Within PBEsol+U, P incorporated on the O sublattice in Cd1 Na2 O4 Ti1 in No. 82 (1 in 16) is found to have a total spin magnetic moment of the cell of 1 μB and a largest atomic spin magnetic moment of 0.729 μB.

Bi incorporated on the Ge sublattice (next to 2 Ge, 5 Hf and 4 Mo) in Ge6 Hf5 Mo5 in No. 150 (1 in 12) was studied in r2SCAN meta-GGA (remark: doubtful: the average over energy may be far from the value at the Fermi level itself, and can even change the other way), where its N(E) within ~0.4 eV of EF equals 0.622 states/eV per atom.

Pb incorporated on the Sb sublattice in Cu2 Li1 Sb1 Se4 in No. 121 (1 in 4) was studied in BEEF-vdW (remark: doubtful: it includes the strain energy of another functional's geometry), where its ΔE_sub equals 0.02 eV.

A (11-20) slab of Au1 Cu2 La1 in No. 160 (6.4 Å film) was studied in r2SCAN meta-GGA, where its work function Φ equals 3.45 eV.